First-principles data

Mo2OsAs7 (211) (space group I4/mmm) was studied in r2SCAN (remark: on (211), with the saddle 0.26 eV below the gas), where its r2SCAN H2(g) dissociative chemisorption barrier equals 0 eV. Within r2SCAN, the (0001) surface of HfInB (space group P-3m1) (remark: on (0001), next to In) is found to have a r2SCAN H2(g) dissociative chemisorption barrier of 1.44 eV, an energy of the H2 dissociation transition state with the r2SCAN functional of 1.44 eV and a r2SCAN energy of H2 fragments coadsorbed on neighboring sites of 0.68 eV. Within r2SCAN, MnO (100) (space group I-4m2) (remark: on (100), next to Mn) is found to have a r2SCAN H2(g) dissociative chemisorption barrier of 1.55 eV, an E_a(H2* dissociation, r2SCAN) of 1.67 eV, an energy of the H2 dissociation transition state with the r2SCAN functional of 1.55 eV and a r2SCAN energy of H2 fragments coadsorbed on neighboring sites of 0.99 eV. Within r2SCAN, V5S8 (11-1) (space group C2/m) (remark: on (11−1), next to S and V) is found to have a r2SCAN H2(g) dissociative chemisorption barrier of 0.92 eV, a r2SCAN energy of H2 fragments coadsorbed on neighboring sites of 0.73 eV and an energy of the H2 dissociation transition state with the r2SCAN functional of 0.92 eV. Within r2SCAN, the (110) surface of CsCl-type LiAu (space group Pm-3m) (remark: on (110), next to Au and Li) is found to have a r2SCAN H2(g) dissociative chemisorption barrier of 0.41 eV and an energy of the H2 dissociation transition state with the r2SCAN functional of 0.41 eV. Within r2SCAN, SrSnO2 (001) (space group Pmmn) (remark: on (001), next to Sn) is found to have a r2SCAN H2(g) dissociative chemisorption barrier of 0.76 eV, a r2SCAN energy of H2 fragments coadsorbed on neighboring sites of 0.37 eV and an energy of the H2 dissociation transition state with the r2SCAN functional of 0.76 eV. The (10-17) surface of Cu6Ge (space group R-3m) was studied in r2SCAN (remark: on (10−17), next to Cu), where its r2SCAN H2(g) dissociative chemisorption barrier equals 0.3 eV, its r2SCAN energy of H2 fragments coadsorbed on neighboring sites equals -0.69 eV and its energy of the H2 dissociation transition state with the r2SCAN functional equals 0.30 eV. Within r2SCAN, the (001) surface of BaCo3O6 (space group Cmcm) (remark: on (001), next to Ba and O) is found to have a r2SCAN H2(g) dissociative chemisorption barrier of 0.01 eV, an E_a(H2* dissociation, r2SCAN) of 0.22 eV, an energy of the H2 dissociation transition state with the r2SCAN functional of 0.01 eV and a r2SCAN energy of H2 fragments coadsorbed on neighboring sites of -0.23 eV. The (111) surface of LiRhZnGe (space group F-43m) was studied in r2SCAN (remark: on the Zn side of (111), nearest to Rh), where its r2SCAN H2(g) dissociative chemisorption barrier equals 0.47 eV and its energy of the H2 dissociation transition state with the r2SCAN functional equals 0.47 eV. Hf5Hg3N3 (0001) (space group R3m) was studied in r2SCAN (remark: on the second side of (0001), next to Hg), where its r2SCAN H2(g) dissociative chemisorption barrier equals 1.04 eV, its r2SCAN energy of H2 fragments coadsorbed on neighboring sites equals 0.44 eV and its energy of the H2 dissociation transition state with the r2SCAN functional equals 1.04 eV. Within the study of a molecule's splitting in DFT (r2SCAN, on a path from the gas that only a learned potential relaxed), RuSbAs (102) (space group P212121) (remark: on (102)) is found to have a r2SCAN H2(g) dissociative chemisorption barrier of 0 eV. Within the study of a molecule's splitting in DFT (r2SCAN, on a path from the gas that only a learned potential relaxed), PtTiCl6 (112) (space group I4122) (remark: on (112)) is found to have a r2SCAN H2(g) dissociative chemisorption barrier of 0 eV. The (111) surface of LiRhZnSn (space group F-43m) was studied in r2SCAN (remark: on the Zn side of (111), nearest to Rh), where its r2SCAN H2(g) dissociative chemisorption barrier equals 0.19 eV. Within r2SCAN, the (001) surface of MnFe2Ge3 (space group Cmmm) (remark: on the MnFe2Ge side of (001), next to Mn) is found to have a r2SCAN H2(g) dissociative chemisorption barrier of 0.03 eV and an energy of the H2 dissociation transition state with the r2SCAN functional of 0.03 eV. Th9In2As8 (10-119) (space group R-3m) was studied in r2SCAN (remark: on (1 0 −1 19), next to Th), where its r2SCAN H2(g) dissociative chemisorption barrier equals 0.22 eV, its E_a(H2* dissociation, r2SCAN) equals 0.43 eV and its energy of the H2 dissociation transition state with the r2SCAN functional equals 0.22 eV. Within r2SCAN, La3Cu4Sn4 (110) (space group Immm) (remark: on (110), next to La and Sn) is found to have a r2SCAN H2(g) dissociative chemisorption barrier of 0.31 eV, an E_a(H2* dissociation, r2SCAN) of 0.46 eV, an energy of the H2 dissociation transition state with the r2SCAN functional of 0.31 eV and a r2SCAN energy of H2 fragments coadsorbed on neighboring sites of 0.01 eV. Within r2SCAN, Li4MgO3 (112) (space group P2/c) (remark: on (112), next to Li and O) is found to have a r2SCAN H2(g) dissociative chemisorption barrier of 0.23 eV, an E_a(H2* dissociation, r2SCAN) of 0.31 eV and an energy of the H2 dissociation transition state with the r2SCAN functional of 0.23 eV. Within the study of a molecule's splitting in DFT (r2SCAN, on a path from the gas that only a learned potential relaxed), Rh7PdZn6Te (001) (space group Pmm2) (remark: on the first side of (001)) is found to have a r2SCAN H2(g) dissociative chemisorption barrier of 0 eV. Ni2Cu2Zn3Ge (110) (space group Pn-3m) was studied in r2SCAN (remark: on the NiCuZnGe side of (110), next to Ni), where its r2SCAN H2(g) dissociative chemisorption barrier equals 0.18 eV. Within the study of a molecule's splitting in DFT (r2SCAN, on a path from the gas that only a learned potential relaxed), the (100) surface of BiIrSe (space group P213) (remark: on (100)) is found to have a r2SCAN H2(g) dissociative chemisorption barrier of 0 eV. Within r2SCAN, MgPtTe (110) (space group F-43m) (remark: on (110), nearest to Pt) is found to have a r2SCAN H2(g) dissociative chemisorption barrier of 0.08 eV and an energy of the H2 dissociation transition state with the r2SCAN functional of 0.08 eV. 3R-AgRhO2 (01-12) was studied in r2SCAN (remark: on (01−12), with the saddle 0.13 eV below the gas), where its r2SCAN H2(g) dissociative chemisorption barrier equals 0 eV. Within r2SCAN, the (100) surface of Re8OsSiAs20 (space group C2/m) (remark: on (100), with the saddle 0.29 eV below the gas) is found to have a r2SCAN H2(g) dissociative chemisorption barrier of 0 eV. Within r2SCAN, CaReO4 (010) (space group Cmcm) (remark: on (010), nearest to O) is found to have a r2SCAN H2(g) dissociative chemisorption barrier of 1.5 eV, an E_a(H2* dissociation, r2SCAN) of 1.59 eV and an energy of the H2 dissociation transition state with the r2SCAN functional of 1.50 eV. The (100) surface of HfZrO4 (space group I-4m2) was studied in r2SCAN (remark: on (100), next to Hf and O), where its r2SCAN H2(g) dissociative chemisorption barrier equals 0.77 eV, its E_a(H2* dissociation, r2SCAN) equals 0.90 eV and its energy of the H2 dissociation transition state with the r2SCAN functional equals 0.77 eV. ordered In0.5Al0.5Bi (102) (space group I-42d) was studied in r2SCAN (remark: on (102), next to Al and Bi), where its r2SCAN H2(g) dissociative chemisorption barrier equals 0.91 eV, its r2SCAN energy of H2 fragments coadsorbed on neighboring sites equals 0.25 eV and its energy of the H2 dissociation transition state with the r2SCAN functional equals 0.91 eV. half-Heusler TiIrAs (110) was studied in r2SCAN (remark: on (110), with the saddle 0.26 eV below the gas), where its r2SCAN H2(g) dissociative chemisorption barrier equals 0 eV. Th8Zn5Ga3Si10 (0001) (space group P3m1) was studied in r2SCAN (remark: on the second side of (0001), next to Si and Zn), where its r2SCAN H2(g) dissociative chemisorption barrier equals 0.93 eV, its r2SCAN energy of H2 fragments coadsorbed on neighboring sites equals 0.57 eV and its energy of the H2 dissociation transition state with the r2SCAN functional equals 0.93 eV. Within r2SCAN, Cu2NiAl (111) (space group P4/mmm) (remark: on (111), nearest to Ni) is found to have a r2SCAN H2(g) dissociative chemisorption barrier of 0.15 eV. Tb3Pd3Ga8 (001) (space group Immm) was studied in r2SCAN (remark: on (001), with the saddle 0.01 eV below the gas), where its r2SCAN H2(g) dissociative chemisorption barrier equals 0 eV. The (001) surface of CaCu2SiS4 (space group I-42m) was studied in r2SCAN (remark: on (001), next to Cu and S), where its r2SCAN H2(g) dissociative chemisorption barrier equals 1.4 eV, its energy of the H2 dissociation transition state with the r2SCAN functional equals 1.40 eV and its r2SCAN energy of H2 fragments coadsorbed on neighboring sites equals 1.25 eV. Within r2SCAN, Ag2Nb3S6 (001) (space group Cmc21) (remark: on the first side of (001), nearest to Ag) is found to have a r2SCAN H2(g) dissociative chemisorption barrier of 0.67 eV, an E_a(H2* dissociation, r2SCAN) of 0.93 eV, an energy of the H2 dissociation transition state with the r2SCAN functional of 0.67 eV and a r2SCAN energy of H2 fragments coadsorbed on neighboring sites of 0.59 eV.